bare Ru(0001), C atom (in C7H9; bonded to 2 H and 2 C) of the adsorbed product of the step Ru(EtCp)2 → Ru(EtCp)* + EtCp*, coverage 0.99 per nm² | r²SCAN ΔSCF on r²SCAN+rVV10 geometries (remark: not checked against measurements; the product may have lower forms) | core-level C 1s binding-energy shift (relative to C bonded to 2 H and 2 C in gaseous Ru(EtCp)2, after adding the adsorbate-free surface's work function): -0.25 eV | initial-state part of the C 1s shift (relative to C bonded to 2 H and 2 C in gaseous Ru(EtCp)2, after adding the adsorbate-free surface's work function): 2.30 eV | final-state (screening) part of the C 1s shift (relative to C bonded to 2 H and 2 C in gaseous Ru(EtCp)2, after adding the adsorbate-free surface's work function): -2.55 eV
zinc-blende Si0.5Ge0.5, technetium on the silicon site, an ordered alloy, charge 0, spin 1/2, about D2d symmetry, nucleus: Ge with 3 Si at 2.40 to 2.41 Å and 1 Tc at 2.42 Å, 2.42 Å from the atom with the most spin, mean of 4 alike | r²SCAN on HSE06 geometries (remark: the isotropic part lacks core polarization) | isotropic ⁷³Ge hyperfine constant: 14.3 MHz | uniaxial part (A∥ − A_iso)/2 of the Ge-73 hyperfine tensor: 1.17 MHz
monoclinic hafnium dioxide, lutetium on the hafnium site, charge 0, spin 1/2, about C1 symmetry, nucleus: O with 2 Hf at 2.01 to 2.03 Å and 1 Lu at 2.24 Å, 2.85 Å from the atom with the most spin | HSE (remark: a lower, rearranged state exists) | ¹⁷O isotropic hyperfine coupling constant: -2.74 MHz | uniaxial hyperfine constant b of the oxygen-17 nucleus (A∥ = a + 2b): -4.20 MHz | e²qQ/h for ¹⁷O: 1.12 MHz | EFG asymmetry (Vxx − Vyy)/Vzz: 0.36 | spin density integrated over the atom's Voronoi cell: 0.022 electrons | spin-up minus spin-down s occupation in the atom's PAW sphere: 0.001 electrons
reaction Si2H6* → 2 SiH3* on Si-terminated PtSi(011) (axes b < a < c) precovered with 5.1 F per nm², in-plane cell area 1.58 nm² | rev-vdW-DF2 (remark: not checked against measurements; it may split as it lands) | reaction energy at infinite separation of the adsorbed species: -0.48 eV
titanium silicocarbide (Ti3SiC2) (P63/mmc), lanthanum diffusion via vacancies, substitutional on the Si site, paired with V_Si | RPBE on r²SCAN geometries (remark: not checked against measurements; activation energies built on it missed their lab check) | migration energy in the (001) plane: 0.62 eV | highest saddle-point energy for solute jumps, relative to the most stable solute–vacancy pair: 0.37 eV
vapor-phase abstraction reaction of RhH(PF3)4 with chlorine atoms producing Rh(PF3)4 and HCl | transition-state theory with Eckart tunneling on ωB97M-V//ωB97X-D3(BJ) (remark: not checked against measurements; in ωB97M-V at 300 °C it's limited by collisions, so only an upper bound; overstated, as the saddle lies below the reactants) | log₁₀ reaction probability per collision (100 °C, high-pressure limit): 0.0 | log₁₀ reaction probability per collision (200 °C, high-pressure limit): 0.0 | log₁₀ reaction probability per collision (300 °C, high-pressure limit): 0.0 | log₁₀ reaction probability per collision (400 °C, high-pressure limit): 0.0
amorphous SiO2 slab with an areal density of 4.1 OH per nm², etch step (*O)2Si(OH)2 + HF(g) + H2O(g) → (*O)SiF(OH)2 + *OH + H2O(g) (HF breaking the Si-O back bond, with H2O as the proton's relay), initial first coordination shell of one Si: four O neighbors at 1.60, 1.63, 1.64, 1.64 Å, in-plane cell area 1.45 nm² | r²SCAN+rVV10 (remark: one patch of a glass that a learned potential made; one site of one small amorphous model; the surface is metastable, as it has a lower form) | Si-F distance of the newly formed bond in the product: 1.60 angstrom | O-H distance of the newly formed bond in the product: 0.96 angstrom
gaseous PtCl2(tmeda), name: dichloro(tetramethylethylenediamine)platinum | ωB97M-V//ωB97X-D3(BJ) | Pt 5d contribution to the orbital occupied by the extra electron in the fragmented anion: 70 % | Cl 3p contribution to the orbital occupied by the extra electron in the fragmented anion: 29 % | rms radius of the added electron's orbital after fragmentation of the anion: 1.7 angstrom
N2H4(ads) on Rh(211) with an initial EtCp coverage of 1.7 per nm², in-plane cell area 1.78 nm² | RPBE//rev-vdW-DF2 (remark: the same calculation in rev-vdW-DF2 missed its lab check on clean surfaces; the clean surface's cell may differ in width) | ΔΔE_ads vs. clean surface (positive = weaker binding): 0.36 eV
beta-gallia (C2/m), carbon–beryllium complex (C_O–Be_Ga), charge 0, spin 1/2, on the Ga site with 4 O at a mean 1.84 Å and the O site with 3 Ga at a mean 1.87 Å, about C1 symmetry, nucleus: Ga with 4 O at 1.81 to 2.01 Å, 2.83 Å from the atom with the most spin | HSE (remark: this charge is never the stable one) | ⁶⁹Ga quadrupolar coupling constant CQ: 49.7 MHz | EFG asymmetry (Vxx − Vyy)/Vzz: 0.48 | spin density integrated over the atom's Voronoi cell: 0.013 electrons | spin-up minus spin-down s occupation in the atom's PAW sphere: 0.005 electrons | p-orbital spin population in the atom's PAW sphere: 0.009 electrons | d-projected spin magnetization within the atom's PAW sphere: 0.001 electrons
ZrO2(-111) (monoclinic), bare then modified, O ⟶ 2 F at 10.5 nm⁻², recoil ejection of ZrF from the surface, outward-normal kick to the whole ZrF group incl. shared ligands, 3 Zr-O, 4 Zr-F and 1 F-Zr bonds to the surface, Zr 4.33 Å below the highest atom, 1.33 nm² cell, 0 K, one trajectory, 19.78 eV recoil, departing fragment = kicked atoms plus ligands that stayed on them, minus any that broke away | r²SCAN molecular dynamics (remark: may be off, as the trajectory didn't conserve energy well) | restoring force on the departing fragment at 84.69 fs: 3.11 eV/Å | restoring force on the departing fragment at 101.42 fs: 4.79 eV/Å | restoring force on the departing fragment at 123.56 fs: 3.07 eV/Å | restoring force on the departing fragment at 160.08 fs: -0.17 eV/Å | restoring force on the departing fragment at 193.18 fs: 0.78 eV/Å | restoring force on the departing fragment at 231.7 fs: 1.50 eV/Å
aqueous-phase conversion of [Fe(C5H7O2)(H2O)4]⁺ to [Fe(C5H7O2)(OH)(H2O)3] with release of H⁺, ligand, in any protonation state: acetylacetonate | PBE0-D3(BJ)/SMD//B3LYP-D4 with 12 explicit outer waters (remark: the same calculation in ωB97M-V/SMD missed its lab check; the method's mean absolute error on like measurements is 2.2 log units) | acid ionization constant (pK_a) at 25 °C: 7.9
Ru_3 supported on Si(100)(2×1)-H, two H per dimer (one on each dimer atom), best structure found, including reacted configurations | r²SCAN+rVV10 (remark: this method missed its lab check; an atom lies within the surface; the lowest form lies wholly beneath the top layer; it reacts with the surface, and a lower structure may well be missing) | energy released per atom when isolated adatoms aggregate into the cluster (positive if exothermic): 0.40 eV | E_f/atom, referenced to the bulk metal: 1.27 eV
rhombohedral LaAlO3 (R-3c), Nb on La's site | r²SCAN | Bader charge on Nb for defect charge state q = +2: 2.82 e | Bader charge on Nb for defect charge state q = +1: 2.41 e | Bader charge on Nb for defect charge state q = 0: 2.00 e | Bader charge on Nb for defect charge state q = -1: 1.65 e
one Ne atom on free-standing monolayer 1H-MoS2 with a hole of one ring (three Mo and three S columns), in its physisorption well | HSE06-D3(BJ) on r²SCAN+rVV10 geometries | μ_anti,max (PAW sphere): 0.50 μ_B | largest on-site moment in the PAW sphere, magnitude: 0.61 μ_B | theoretical Γ-point band gap (72-atom sheet supercell): 0.88 eV
amorphous indium gallium zinc oxide with an atomic ratio of In:Ga:Zn = 1:3:6, Zn atom (bonded to 4 O at 1.87 to 2.13 Å), defect-free, melt-quenched sample 7 | LAK on r²SCAN geometries (remark: such values missed their lab check; a learned potential made the glass) | ⁶⁷Zn quadrupole coupling constant (C_Q): -25.6 MHz